{"formula": "Na2CdSn", "sg": "P63/mmc", "case": "(0001) surface", "xc": "r2SCAN+rVV10", "E_surf [J m-2]": 0.3}
{"formula": "BeAg₂GeSe₄", "sg": "I4̄, no. 82", "case": "(103) face", "xc": "r2SCAN+rVV10", "E_surf [J m-2]": 0.6}
{"formula": "PdLa₄O₈", "sg": "Cmmm, no. 65", "xc": "r2SCAN+U+rVV10", "cell volume per atom [Å³/atom]": 14}
{"formula": "BaCdAsF", "sg": "P4/nmm", "xc": "r2SCAN+rVV10", "shear modulus μ [GPa]": 29, "E [GPa]": 74}
{"formula": "Sn₂Ba₃", "sg": "P4/mbm, no. 127", "case": "(001) face", "xc": "r²SCAN", "vacuum work function [eV]": 2.3}
{"formula": "AlNb₆Ta", "sg": "Cmmm, no. 65", "case": "(100) face, slab: large", "xc": "the study of adsorption in BEEF-vdW (on RPBE's structures)", "BEEF-vdW ensemble standard deviation of the CO adsorption energy [eV]": 0.23}
{"formula": "tetragonal spinel Rh₂CuO₄", "case": "neutral point defect V(O)", "xc": "r²SCAN", "change in net magnetic moment per vacancy [μB]": -0.05}
{"formula": "double perovskite Ba2NiMoO6", "sg": "Fm-3m", "xc": "a search for hops corrected in HSE06 (with a learned potential, which alone relaxed some or all structures)", "lowest barrier to long-range interstitial Cu migration with the HSE06 hybrid functional [eV]": 0.107}
{"formula": "IrTe2", "sg": "P-3m1", "case": "(0001) surface", "xc": "RPBE", "DFT-RPBE adsorption energy E_ads of O [eV]": 2.00}
{"formula": "hexagonal MgRbF₃", "sg": "P6₃/mmc, no. 194", "xc": "r2SCAN+rVV10", "shear modulus μ [GPa]": 42, "E [GPa]": 104}
{"formula": "TiCd₇Hg₈O₁₆", "sg": "C2/m, no. 12", "xc": "HSE", "enthalpy of formation [eV per atom]": -0.9}
{"formula": "alpha-BaZrP₂O₈", "xc": "r²SCAN", "cell volume per atom [Å³/atom]": 15}
{"formula": "Ruddlesden-Popper Sr2TiO4", "sg": "I4/mmm", "xc": "r²SCAN", "Wulff shape elongation": 1, "flatness of the equilibrium crystal habit": 1.25, "fractional area of the dominant set of symmetry-equivalent faces on the Wulff polyhedron [%]": 38, "⟨γ⟩_Wulff [J m-2]": 0.957, "energy of formation for a particle 5 nanometres in size [eV per atom]": -3.235, "equilibrium morphology sphericity": 0.88}
{"formula": "LaSiTe₃", "sg": "R3̄, no. 148", "xc": "r2SCAN+rVV10, harmonic", "lowest Γ-point optical phonon frequency (r2SCAN, negative if imaginary) [cm⁻¹]": 18, "highest optical phonon frequency at the Gamma point calculated with r2SCAN without LO/TO splitting [cm⁻¹]": 499, "minimum r2SCAN phonon frequency at cell-doubling zone-boundary points (negative if imaginary) [cm⁻¹]": 11, "r²SCAN minimum phonon frequency (negative if imaginary, otherwise set to 0) [cm⁻¹]": 0, "phonon cutoff frequency from r2SCAN [cm⁻¹]": 500, "mean vibrational frequency from the r²SCAN functional [cm⁻¹]": 140}
{"formula": "Fe₂Nb₄N", "sg": "Fd3̄m, no. 227", "case": "neutral point defect V(N), N-rich", "xc": "r²SCAN", "E_form [eV]": 4.4}
{"formula": "A15 V₃Sb", "sg": "Pm3̄n, no. 223", "case": "(210) face", "xc": "r²SCAN", "vacuum work function [eV]": 4.2}